{"formula": "epsilon-TiO", "case": "Pb substitutional on Ti (Pb_Ti) (3-fold site), 1 of 18 replaced", "xc": "DFT (LDA)", "remark": "doubtful: it includes the strain energy of another functional's geometry", "substitution energy E_sub [eV]": 5.0}
{"formula": "AgPd4La2Si3", "sg": "P-4m2", "case": "Li substitutional on Pd (Li_Pd) (site 2 of 3), 1 of 16 replaced", "xc": "AM05", "remark": "doubtful: it includes the strain energy of another functional's geometry", "substitution energy E_sub [eV]": 1.3}
{"formula": "NiSi", "sg": "Pmmn", "case": "Ga substituting for Ni, 1 in 16", "xc": "DFT-HSE06", "substitution energy E_sub [eV]": 3.3}
{"formula": "ZrSn3S6Se2", "sg": "P3m1", "case": "As substituting for Se (next to 3 Zr), 1 in 6", "xc": "HSE06+D3(BJ)", "remark": "doubtful: it includes the strain energy of another functional's geometry", "substitution energy E_sub [eV]": 2.6}
{"formula": "CuZrGeAs", "sg": "P4/nmm", "case": "Ag substitutional on Cu (Ag_Cu), 1 of 8 replaced", "xc": "DFT-r2SCAN", "substitution energy E_sub [eV]": 0.7}
{"formula": "NaH2S2O4", "sg": "C2", "case": "As substitutional on S (As_S) (2-fold site), 1 of 8 replaced", "xc": "PET-OMat-S (machine-learned potential)", "substitution energy E_sub [eV]": 1.0}
{"formula": "Tl3BS3", "sg": "P21/m", "case": "Co substitutional on B (Co_B), 1 of 4 replaced", "xc": "rVV10", "substitution energy E_sub [eV]": 1.6}
{"formula": "RbH2OF", "sg": "Pnma", "case": "Se substituting for F, 1 in 8", "xc": "PBEsol+D3", "remark": "doubtful: it includes the strain energy of another functional's geometry", "substitution energy E_sub [eV]": 6.0}
{"formula": "Zr6CoSn2", "sg": "P-62m", "case": "Na substituting for Zr (13-fold site), 1 in 18", "xc": "MACE-MPA-0 (machine-learned potential)", "substitution energy E_sub [eV]": 1.7}
{"formula": "SnTi3", "sg": "Pm-3m", "case": "Cr substitutional on Sn (Cr_Sn), 1 of 8 replaced", "xc": "PET-OMat-S (machine-learned potential)", "substitution energy E_sub [eV]": 1.7}
{"formula": "RhMgSb", "sg": "F-43m", "case": "In substitutional on Mg (In_Mg), 1 of 8 replaced", "xc": "AM05", "remark": "doubtful: it includes the strain energy of another functional's geometry", "substitution energy E_sub [eV]": 0.3}
{"formula": "Zn2Mg3", "sg": "C2/m", "case": "Cd substitutional on Zn (Cd_Zn), 1 of 12 replaced", "xc": "DFT-HSE06", "substitution energy E_sub [eV]": 0.1}
{"formula": "Ga2Zn3Ge3N8", "sg": "Cmm2", "case": "In substitutional on Ge (In_Ge) (site 2 of 2), 1 of 6 replaced", "xc": "PET-OMat-S (machine-learned potential)", "substitution energy E_sub [eV]": 1.3}
{"formula": "LaIrZn", "sg": "P31m", "case": "Al substituting for Zn, 1 in 9", "xc": "DFT-r2SCAN", "substitution energy E_sub [eV]": -0.7}
{"formula": "InS", "sg": "Pnnm", "case": "Pb substituting for In, 1 in 16", "xc": "DFT-HSE06", "remark": "doubtful: it includes the strain energy of another functional's geometry", "substitution energy E_sub [eV]": 1.5}
{"formula": "zinc-blende InN", "case": "Pt substitutional on In (Pt_In), 1 of 27 replaced", "xc": "DFT (LDA)", "remark": "doubtful: it includes the strain energy of another functional's geometry", "substitution energy E_sub [eV]": 3.7}
{"formula": "VScO4", "sg": "Cmcm", "case": "Ta substitutional on vanadium (Ta_V), 1 of 6 replaced", "xc": "DFT-PBEsol", "substitution energy E_sub [eV]": -0.8}
{"formula": "RhLa2Si3", "sg": "P6/mmm", "case": "Ge substitutional on Si (Ge_Si), 1 of 12 replaced", "xc": "DFT-PBEsol", "substitution energy E_sub [eV]": 0.1}
{"formula": "CdBa2Se3", "sg": "Pnma", "case": "Bi substitutional on Cd (Bi_Cd), 1 of 8 replaced", "xc": "DFT-PBEsol", "remark": "doubtful", "substitution energy E_sub [eV]": 2.1}
{"formula": "Y8P3Se4S", "sg": "R-3m", "case": "Sc substituting for Y (next to 2 P, 1 S and 3 Se), 1 in 16", "xc": "PET-OMAD-S (machine-learned potential)", "substitution energy E_sub [eV]": 0.4}
{"formula": "defect chalcopyrite Ga2MnSe4", "case": "Al substitutional on Mn (Al_Mn), 1 of 5 replaced", "xc": "r²SCAN+rVV10", "substitution energy E_sub [eV]": 0.9}
{"formula": "TaZn2Al5", "sg": "C2/m", "case": "V substituting for Ta, 1 in 4", "xc": "DFT-PBEsol", "substitution energy E_sub [eV]": 0.2}
{"formula": "wolframite-type VInO4", "sg": "P2/c", "case": "Fe substitutional on In (Fe_In), 1 of 4 replaced", "xc": "r²SCAN+rVV10", "substitution energy E_sub [eV]": 0.8}
{"formula": "tau-AlMn", "case": "As substitutional on Al (As_Al), 1 of 16 replaced", "xc": "DFT-HSE06", "remark": "doubtful: it includes the strain energy of another functional's geometry", "substitution energy E_sub [eV]": 0.5}
{"formula": "CoHfGe", "sg": "P4/nmm", "case": "Si substitutional on Ge (Si_Ge), 1 of 8 replaced", "xc": "DFT-HSE06", "substitution energy E_sub [eV]": -0.5}
{"formula": "AuCu5Zn2", "sg": "Pbam", "case": "Ag substituting for Au, 1 in 4", "xc": "DFT-HSE06", "substitution energy E_sub [eV]": 0.6}
{"formula": "Mo2NbTi", "sg": "P4/mmm", "case": "Pb substitutional on Mo (Pb_Mo), 1 of 16 replaced", "xc": "AM05", "remark": "doubtful: it includes the strain energy of another functional's geometry", "substitution energy E_sub [eV]": 0.5}
{"formula": "2H-MoS2", "case": "Co substitutional on Mo (Co_Mo), 1 of 8 replaced", "xc": "LAK", "remark": "doubtful: it includes the strain energy of another functional's geometry", "substitution energy E_sub [eV]": 3.9}
{"formula": "YSI", "case": "Br substitutional on S (Br_S) in a sheet, 1 of 12 replaced", "xc": "PET-MAD-S 1.6 (machine-learned potential)", "substitution energy E_sub [eV]": 0.7}
{"formula": "IrCo2Ni", "sg": "P4/mmm", "case": "Al substituting for Co, 1 in 16", "xc": "r²SCAN+rVV10", "remark": "doubtful: it includes the strain energy of another functional's geometry", "substitution energy E_sub [eV]": -1.4}
{"formula": "Zn5HgS4Te2", "sg": "R3", "case": "Sb substitutional on S (Sb_S) (site 1 of 2), 1 of 8 replaced", "xc": "DFT-r2SCAN", "substitution energy E_sub [eV]": 2.4}
{"formula": "D019 Co3Mo", "case": "Sb substitutional on Mo (Sb_Mo), 1 of 6 replaced", "xc": "PET-OMat-S (machine-learned potential)", "substitution energy E_sub [eV]": 0.7}